First-principles data

ωB97X-D3(BJ) gives gaseous Ge(OH)(Me-amd) (name: (N,N'-dimethylacetamidinato)(hydroxo)germanium) a zero-point vibrational energy of 3.959 eV. rev-vdW-DF2 predicts that the reaction Ti(N(CH3)2)4* + H* → Ti(N(CH3)2)3* + HN(CH3)2* on Al-terminated γ-TiAl(110) (remark: this method missed its lab check; a lower path, on which other bonds change too, may exist) has a ΔE‡ from the separately adsorbed reactants of 1.59 eV. HSE06 on r²SCAN geometries predicts that an O atom (bonded to 2 In and 2 Zn; 2.68 Å from the defect) at an O vacancy (charge +2; the missing O was bonded to 1 In and 3 Zn; nearest metals Zn at 2.3 Å, Zn at 2.3 Å, Zn at 2.5 Å, In at 2.5 Å and Zn at 3.0 Å) in amorphous In-Zn-O with In:Zn = 1:1 (remark: such values missed their lab check; a learned potential made the glass) has a ¹⁷O quadrupole coupling C_Q (eQV_zz/h) of -2.46 MHz. LAK on r²SCAN geometries predicts that an O atom (bonded to 3 Ga; to 1 In and 3 Ga without the defect; 3.79 Å from the defect) at interstitial H (charge +1; as a hydroxyl; nearest metals Ga at 2.5 Å, Ga at 2.5 Å, In at 2.6 Å, Ga at 2.9 Å and Ga at 3.3 Å) in In-Ga-Zn oxide (amorphous, 1:2:1 metal atomic ratio) (remark: such values missed their lab check; a learned potential made the glass) has a ¹⁷O quadrupole coupling C_Q (eQV_zz/h) of 4.15 MHz. r²SCAN + one-dimensional multiphonon theory with HSE06 coupling predicts that the F_i–V_Ge complex in zincblende Si0.5Ge0.5 (an ordered alloy, net spin 2 μB at charge -1 and 1 μB at charge -2) (remark: the spin is unsure; one charge would lose its carrier to a band; such values missed their lab check badly, and real capture can be far faster) has an electron capture cross-section σ_n at 300 K via direct multiphonon emission, defect charge q = -1 before capture of 3.8e-18 cm². a collision-limit estimate on PBE0-D3(BJ) gives the gas-phase reaction SiF3(SH) → SiF3 + SH (remark: not checked against measurements) a common logarithm of an upper bound on the high-pressure-limit rate constant in s⁻¹ at 200 °C of -26.0, a common logarithm of an upper bound on the high-pressure-limit rate constant in s⁻¹ at 300 °C of -18.4 and a common logarithm of an upper bound on the high-pressure-limit rate constant in s⁻¹ at 400 °C of -13.1. CCSD(T)//ωB97X-D3(BJ) predicts that gaseous IrCl (name: iridium monochloride) (remark: not checked against measurements; includes a large, rough spin-orbit shift; a ground state's spin is unsure) has an adiabatic electron affinity of 1.99 eV and an anion VDE of 2.19 eV. HSE06-D3(BJ)//r²SCAN+rVV10 gives the reaction O-[C3H9Si]* + MoO2Cl2 → O-MoO2Cl* + [C3H9Si]Cl at a full inhibitor layer of hexamethyldisilazane (bound by SiMe3(NHSiMe3) + H* → SiC3H9* + SiC3H11N; 2.7 per nm²), less one molecule per cell, on amorphous Al2O3 surface bearing 7.2 OH groups per nm² (1.11 nm² cell) (remark: not checked against measurements; one patch of a glass that a learned potential made; the slab has a lower form) a transition-state level, with the zero of energy at the separated reactants of 0.07 eV, an activation barrier relative to the adsorbed state of 1.33 eV, an energy of the adsorbed products relative to the separated reactants of -0.93 eV and an overall reaction energy, separated reactants to separated products of -0.33 eV. PBE0-D3(BJ)//ωB97X-D3(BJ) predicts that the post-reaction complex of the gas-phase protolysis Co(CH2CHCH2)(CO)3 + CH3OH → Co(CH3O)(CO)3 + CH3CHCH2 (singlet) (remark: not checked against measurements) has a H − H(separated reactants) at 298 K of 25.1 kJ/mol. r²SCAN ΔSCF on r²SCAN+rVV10 geometries gives a C atom (in C4H13AlN; bonded to 2 H, N and C) of reacted AlH3(NEtMe2) (split into C4H13AlN (on Cu) and H (on Cu)) on bare Cu(111) surface (coverage 1.14 per nm²) (remark: not checked against measurements; other products may be lower; the hole is probably overscreened in this small cell) a core-level C 1s binding-energy shift (relative to C bonded to 2 H, N and C in gaseous AlH3(NEtMe2), after adding the adsorbate-free surface's work function) of -0.82 eV and a final-state (screening) part of the C 1s shift (relative to C bonded to 2 H, N and C in gaseous AlH3(NEtMe2), after adding the adsorbate-free surface's work function) of -1.95 eV. r²SCAN predicts that (1 1 -2 12)[1-100] STGB in hcp Ru has a largest interstitial site radius, taken to the nearest atomic centre rather than the atom's surface of 2.17 Å. r²SCAN + a Boltzmann size-effect model gives Ni2Si2Zr (I4/mmm) ((110) top surface, current along [1-10], single crystal with fully diffuse surfaces) (remark: not checked against measurements; its bulk resistivity comes from a calculation that missed its lab check) a resistivity of a 5 nm wide square wire at 295 K of 35.2 micro-ohm cm, a resistivity of a 10 nm wide square wire at 295 K of 26.1 micro-ohm cm and a resistivity of a 20 nm wide square wire at 295 K of 21.0 micro-ohm cm. B2GP-PLYP-D3(BJ)//ωB97X-D3(BJ) predicts that the gas-phase dissociation PCl2(NEt2) → PCl(NEt2) + Cl (remark: not checked against measurements) has a BDE at 0 K of 3.44 eV. PBE0-D3(BJ)//ωB97X-D3(BJ) gives the gas-phase dissociation MoOCl(OEt) → MoOCl + OEt (remark: not checked against measurements; a structure keeps a stray imaginary mode) a BDE at 0 K of 3.97 eV. RPBE//rev-vdW-DF2 predicts that an adlayer of Me-amd on Al/Co-terminated CoAl(110) (1.6 nm² cell, Me-amd: N,N'-dimethylacetamidinate) (remark: not checked against measurements; the surface itself rearranges; a forced packing, past saturation; the program warned about an electronic state) has a ΔE_f per adsorbate at θ = 4.4 nm⁻² (ref. CH4(g), NH3(g), H2(g)) of 6.68 eV. r²SCAN predicts that β-Ga2O3 (C2/m) with Ti on 4.17% of the Ga sites (1.6×10²¹ cm⁻³) (periodic array of neutral dopants, site beside 6 O, at the undoped r2SCAN lattice, site symmetry m, no spin-orbit coupling) (remark: not checked against measurements; dopant states pin the Fermi level, so the carrier count is an estimate) has a mean energy of the third-lowest majority-spin Ti d level in the conduction band (above the valence band edge) of 6.54 eV, a bottom of the third-lowest majority-spin Ti d level in the conduction band (above the valence band edge) of 5.81 eV, a top of the third-lowest majority-spin Ti d level in the conduction band (above the valence band edge) of 7.31 eV, a filling of the third-lowest majority-spin Ti d level in the conduction band of 0.0 % and a share on Ti of the third-lowest majority-spin Ti d level in the conduction band of 36 %. GGA-PBEsol predicts that N at the coincidence interface of Mo(110) with β-Si3N4(0001) (one solute atom per 1.05 nm², matched at 15:2 surface cells, rotated by 19.5°, Si3N4 strained by 3.6% and 1.5%) (remark: the same calculation in r2SCAN missed its lab check; an idealized interface, with no sites tried inside the Si3N4; the fracture surfaces are metastable) has a change in Griffith work of interfacial separation per solute atom (Rice-Wang, negative if embrittling), solute on the molybdenum fracture surface of -0.63 eV. transition-state theory on optB88-vdW//r²SCAN+rVV10 (no better than guessing on published processes) predicts that the initial uptake of HfCl4 after the inhibitor 2,2,6,6-tetramethyl-3,5-heptanedione (enol) (100 Pa; a full layer wherever it stays) on bare W(110) versus amorphous SiO2 with 4.1 OH per nm² (precursor at 10 Pa) (remark: r2SCAN+rVV10 missed its lab check on sticking probabilities; first steps on ideal surfaces, not a film's selectivity; one patch of a glass that a learned potential made; the limits are for a further step that takes 1 s or no time; the slab has a lower form; this approach missed its lab check on selectivity; uptake on SiO2 is rough; uptake on W(110) is rough) has a log10 uptake-rate ratio, W(110) over SiO2, at 250 °C (lower bound) of -7.1, a log10 uptake-rate ratio, W(110) over SiO2, at 350 °C (lower bound) of -8.0, an upper limit of log10(R_W(110)/R_SiO2) for uptake at 250 °C of -6.0 and an upper limit of log10(R_W(110)/R_SiO2) for uptake at 350 °C of -5.0. transition-state theory on optB88-vdW//r²SCAN+rVV10 gives the reaction Mo(CO)6 → Mo(CO)5* + CO* at a full inhibitor layer of butyl(dimethylamino)dimethylsilane (bound by SiMe2(nBu)(NMe2) → SiC8H20N* + ½ H2; 2.0 per nm²), less one molecule per cell, on pristine Mo(110) (1.54 nm² cell, gas at 10 Pa) (remark: not checked against measurements; with estimated vibrations) a log10 of the back-reaction rate constant in s⁻¹ at 250 °C of 9.4 and a log10 of the fraction of impinging molecules that react at 250 °C of 0.0. r²SCAN+rVV10 predicts that the ligand transfer Cl* + Zn(C2H5)2 → C2H5* + ZnCl(C2H5), which hands C2H5 to a top Co atom (originally bonded to 5 Cl) on CoCl2 (10-14) (1.49 nm² cell) (remark: this method missed its lab check on barriers; a lower path may exist; a spin crossing wasn't calculated; its electronic state is in doubt) has a reverse barrier from the adsorbed products of 0.42 eV and an effective activation energy E_a,eff (largest uphill climb from any state to a later one, desorption included) of 1.71 eV. r²SCAN+rVV10 gives a Si dangling bond back-bonded to three C atoms near the SiO2/4H-SiC(1-100) interface (0.2 Å into the 4H-SiC from interface 1, total charge 0, reaction: Si• + H2 → Si-H + H) (remark: one path at one site in one model; the same calculation in HSE06 missed its lab check) a relative energy of the initial state (zero: separated neutral dangling bond and H2 gas molecule) of -0.12 eV and a ΔE of reaction, isolated reactants to isolated products of 0.74 eV. HSE gives B on Si's site next to interstitial C in diamond cubic Si (Fd-3m) (charge 0, spin 1/2, about C2v symmetry, nucleus: C with 1 B at 1.47 Å and 2 Si at 1.87 Å, part of the defect and with the most spin) a principal ¹³C hyperfine coupling constant of smallest magnitude of 7.93 MHz, a middle principal component of the carbon-13 HFC tensor (ordered by magnitude) of 8.97 MHz, an A(¹³C) principal value (largest in magnitude) of 159 MHz and a part of the ¹³C hyperfine constant a_iso due to core-electron spin polarization of -59.5 MHz. DFT-LDA predicts that vacancy-compensated Ca-doped Pca2₁ ZrO2, Ca on 3.12% of cation sites and vacancies on 1.56% of O sites ((111) film at +1% biaxial strain, one quasi-random Zr31CaO63 cell, single domain, axis 1 the long one and 3 along the polarization as counted from fluorite) (remark: not checked against measurements) has a stiffness coefficient C44 of 78 GPa, a stiffness coefficient C55 of 78 GPa and a stiffness coefficient C66 of 110 GPa. HSE gives Ga_S in free-standing monolayer 2H-MoS2 (remark: such values missed their lab check) a charge-state transition level (+1/0) referenced to the VBM of 0.69 eV, a donor ionization energy (+1/0) of 1.53 eV, a vacuum-aligned ε(+1/0) of -5.68 eV, an acceptor ionization energy (0/-1) of 1.66 eV, a charge-state transition level (0/-1) under the CBM of 0.56 eV and a vacuum-aligned ε(0/-1) of -4.71 eV. transition-state theory on HSE06-D3(BJ)//r²SCAN+rVV10 gives the etch step *Al + *NH2 + HCl(g) + H2O(g) → *Al-Cl + H2O(g) + NH3(g) (HCl turning NH2 into NH3, with H2O as the proton's relay) on (0001) surface of AlN with three quarters of the topmost aluminum atoms capped by NH2 and the remainder by NH3 (1.00 nm² cell) (remark: not checked against measurements; the polar slab has an unscreened field) a log10 of the kinetic constant in s⁻¹ for going from an intermediate over the transition state at 25 °C of -9.8, a log10 of the kinetic constant in s⁻¹ for going from an intermediate over the transition state at 250 °C of 0.3 and a log10 of the kinetic constant in s⁻¹ for going from an intermediate over the transition state at 600 °C of 5.7. r²SCAN+rVV10 gives layered hexagonal (held flat) Ga0.75Sc0.25N with Y on 8.33% of the cation sites (stress-free, one quasi-random Ga32Sc12Y4N48 cell) an effective coordination number of N of 4.0 and an average bond length l_av of N of 2.041 Å. r²SCAN on r²SCAN+rVV10 geometries gives a C atom (in C8H21HfN2O2; bonded to 3 H and N; one of 2 alike) of the adsorbed product of the step O-Hf(NEtMe)3* + glycol → O-Hf(NEtMe)2(OCH2CH2OH)* + HNEtMe (earlier: Hf(NEtMe)4 binds at O-H and loses NEtMe as HNEtMe) on α-cristobalite SiO2(101) with 4.9 single silanols per nm² (coverage 0.61 per nm²) (remark: the product may have lower forms) an atoms-in-molecules (AIM) charge on C in the ground state of 0.41 e, a Bader atomic charge q(C) in the core-hole final state, hole charge counted of -0.73 e and a Bader electron gain ΔN of the adsorbate in response to core ionization (overestimates the transferred charge) of 0.09. optB88-vdW//r²SCAN+rVV10 gives the reaction RuO4 → RuO4* (in which the surface's Si-N bond parts) at a full inhibitor layer of butanoic acid (bound by nPrCOOH + NH2* → C4H7O2* + NH3; 4.3 per nm²), less one molecule per cell, on a-Si3N4 with an areal density of 4.3 per nm² for NH2 and 4.3 per nm² for NH (1.16 nm² cell) (remark: not checked against measurements; from a constrained structure, not a true saddle; its edge-sharing tetrahedra may be unusually reactive; one patch of a glass that a learned potential made; other bonds change too; the slab has a lower form) a transition-state level, with the zero of energy at the separated reactants of 4.03 eV, an activation barrier relative to the adsorbed state of 4.58 eV and a ΔE_TS, inhibited minus uninhibited surface, each at its best site of 3.84 eV. rev-vdW-DF2 on r²SCAN+rVV10 geometries predicts that the reaction Si-O + H2O → Si-OH + H-O of one molecule with one Si-O bond in amorphous SiO_x (x = 1.75) in a supercell of composition Si40O70 (at one 1.63 Å bond picked for a low transition state, with the attacked Si bonded to 4 O, and the leaving O to 2 Si at an angle of 137° to the bond) (remark: the same calculation in r2SCAN+rVV10 missed its lab check on reaction energies; the glass is a bond-switching model) has an overall reaction energy from the free gas molecule and guest-free glass to the product (negative if downhill) of -0.26 eV. HSE predicts that interstitial Cl in α-AlF3 (R-3c) (remark: a lower state may be missing; the carriers may be the host's own; a charge may not be stable; the host's gap may be too narrow; the guest may have taken a host atom's site; this method missed its lab check) has a charge-state transition level (+3/+1) referenced to the VBM of 1.36 eV and a charge-state transition level (+3/+1) under the CBM of 9.18 eV. r²SCAN-D4//ωB97X-D3(BJ) gives the gas-phase dissociative electron attachment e⁻ + Hthd → (CH3)2CC(OH)CHC(O)C(CH3)3 + CH3⁻ (parent molecule: 2,2,6,6-tetramethyl-3,5-heptanedione (enol)) (remark: not checked against measurements) a thermochemical threshold at 0 K of 2.84 eV. HSE predicts that wurtzite GaN with a Sc cation site fraction of 41.7% and every dopant column along c fully occupied (stress-free, Ga28Sc20N48 cell) has a lattice parameter a of 3.339 Å and a c-axis length of 5.181 Å.